Simulation summary

PBEsol gives cubic tetramanganese nitride [Pm-3m, cubic] a net moment of 0.3 μB/atom. In the lab, it shows a saturation moment per atom of 0.2 μB.
PBE+U predicts that monoclinic Mn₄O₃F₉ [C2, monoclinic] has a net moment of 0.8 μB/atom.
PBE gives monoclinic Mg₃CdNi₂Te₆ [Pm, monoclinic] a net moment of 0.2 μB/atom.
PBE predicts that tetragonal Zr₁₀MnSnAs₄ [I422, tetragonal] has a net moment of 0.1 μB/atom.